DFT results

## monoclinic HfO2 (P21/c), C on O's site next to Sn on Hf's site, charge -1, spin 1/2, on the O site with 4 Hf at a mean 2.20 Å, about C1 symmetry, nucleus: O with 4 Hf at 2.14 to 2.23 Å, 2.73 Å from the atom with the most spin
r²SCAN on HSE06 geometries results
remark: this charge is never the stable one
¹⁷O quadrupole coupling constant: -0.76 MHz
local spin population from Voronoi analysis: 0.025 electrons

## anatase TiO2 (I41/amd), Al on Ti's site next to N on O's site, charge +1, spin 1/2, about Cs symmetry, nucleus: O with 3 Ti at 1.92 to 1.99 Å, 3.68 Å from the atom with the most spin, mean of 2 alike
r²SCAN on HSE06 geometries results
¹⁷O quadrupole coupling constant: -0.95 MHz
local spin population from Voronoi analysis: 0.007 electrons